Calculated properties

## Cu1 In2 Li1 Se3 Te1 (No. 8)
HSE results
energy of formation: -0.7 eV/atom

## Cl2 Hf1 I4 Rb2 (No. 12)
vdW-DF-cx results
energy of formation: -1.8 eV/atom

## Hg1 Mg4 S1 Te4 (No. 160)
MACE-MPA-0 (machine-learned potential) results
energy of formation: -0.8 eV/atom

## Au2 Ge1 S1 Te2 (No. 156)
r²SCAN+SOC results
energy of formation: 0.0 eV/atom

## Pd1 Pt1 Zr2 (No. 38)
vdW-DF2 results
energy of formation: -0.9 eV/atom

## BaPb3Se4 (Cmmm)
GGA-PBEsol results
energy of formation: -0.9 eV/atom

## As1 Ga3 P1 Sb1 (No. 8)
GGA-PBEsol results
energy of formation: -0.3 eV/atom

## Ga3 Ir1 Rh2 (No. 123)
MS1 results
energy of formation: -0.6 eV/atom

## InAl5Sb6 (C222)
WC results
remark: doubtful: it includes the strain energy of another functional's geometry
energy of formation: -0.1 eV/atom

## YScPdPt (Amm2)
rMS-RPBEl results
remark: doubtful: it includes the strain energy of another functional's geometry
energy of formation: -1.0 eV/atom

## Ba1 Rh2 Sn1 (No. 166)
HSE results
energy of formation: -0.6 eV/atom

## Ga1 Hf2 Zn1 (No. 225)
r²SCAN results
energy of formation: -0.3 eV/atom

## YHfIr2Al (I-4m2)
AM05 results
energy of formation: -0.8 eV/atom

## Lu6NbO12 (R-3)
MS-PBEl results
energy of formation: -3.2 eV/atom

## Cl5 Cs2 In1 (No. 107)
r²SCAN results
energy of formation: -1.9 eV/atom

## Au2 Co1 Ir1 Sr8 (No. 139)
GGA-PBEsol results
energy of formation: -0.2 eV/atom